Calculated properties

| Formula | Space group | Functional | Result |
|---|---|---|---|
| In9Mg2Sr3 | Immm, No. 71 | r2SCAN meta-GGA | occupation n_5s per In atom 1.2; occupied In 5s band center relative to the Fermi level -5.79 eV; occupation n_5p per In atom 2.5; occupied In 5p band center relative to the Fermi level -2.73 eV |
| Zr4MgSc5 | P4/mmm, No. 123 | r2SCAN meta-GGA | occupation n_3d per Sc atom 1.8; occupied Sc 3d band center relative to the Fermi level -1.05 eV; occupation n_4d per Zr atom 3.3; occupied Zr 4d band center relative to the Fermi level -1.11 eV |
| V2GdK3O8 | P2_1/m, No. 11 | r2SCAN meta-GGA | occupation n_3p per K atom 6.0; centroid of the occupied K 3p PDOS (E_VBM = 0) -11.38 eV; occupation n_5d per Gd atom 1.1; centroid of the occupied Gd 5d PDOS (E_VBM = 0) -2.47 eV; occupation n_4f per Gd atom 7.1; centroid of the occupied Gd 4f PDOS (E_VBM = 0) -2.19 eV |
| InAg2PdBa | Imm2, No. 44 | r2SCAN meta-GGA | occupation n_5p per Ba atom 6.0; occupied Ba 5p band center relative to the Fermi level -13.69 eV; occupation n_4d per Pd atom 9.5; occupied Pd 4d band center relative to the Fermi level -2.62 eV; occupation n_4d per Ag atom 9.9; occupied Ag 4d band center relative to the Fermi level -4.85 eV |
| ZnBiCl5 | C2/c, No. 15 | r²SCAN+rVV10 | occupation n_6s per Bi atom 2.0; centroid of the occupied Bi 6s PDOS (E_VBM = 0) -9.11 eV; occupation n_6p per Bi atom 1.8; occupation n_3d per Zn atom 10; centroid of the occupied Zn 3d PDOS (E_VBM = 0) -5.48 eV; occupation n_3p per Cl atom 5.5 |
| LiSbTe3O12 | P2, No. 3 | r2SCAN meta-GGA | occupation n_5s per Sb atom 0.7; centroid of the occupied Sb 5s PDOS (E_VBM = 0) -8.10 eV; occupation n_5p per Sb atom 1.1; centroid of the occupied Sb 5p PDOS (E_VBM = 0) -4.55 eV; occupation n_5s per Te atom 0.7; centroid of the occupied Te 5s PDOS (E_VBM = 0) -9.87 eV |
| LiRbCl2 | Cmcm, No. 63 | r²SCAN+rVV10 | occupation n_4p per Rb atom 6.0; centroid of the occupied Rb 4p PDOS (E_VBM = 0) -8.32 eV; occupation n_3p per Cl atom 5.8; centroid of the occupied Cl 3p PDOS (E_VBM = 0) -0.85 eV |
| C20H20F6PS12 | P1, No. 1 | r²SCAN+rVV10 | occupation n_2p per C atom 2.7; occupied C 2p band center relative to the Fermi level -6.35 eV; occupation n_1s per H atom 0.6; occupied H 1s band center relative to the Fermi level -6.68 eV; occupation n_3p per P atom 0.8; occupied P 3p band center relative to the Fermi level -9.94 eV |